First-principles data

r2SCAN on r2SCAN+rVV10 geometries run on a free-standing (111) film of 5 cation layers cut from non-polar orthorhombic (Pbcn) ZrO2, indexed on a 5.0 × 5.6 × 5.2 Å cell, with 2 × (O replaced by 2 F) on each face per 48 Å² cell (remark: not checked against measurements) finished: energy of the parent bulk crystal relative to the bulk monoclinic (P21/c) phase = 125.9 meV per cation
LDA run on Sc-substituted wurtzite GaN (25% cation-site substitution), stress-free, one quasi-random Ga36Sc12N48 cell (remark: not checked against measurements) finished: static k value perpendicular to the c-axis at fixed strain = 10.66, static dielectric constant along c at fixed strain = 12.82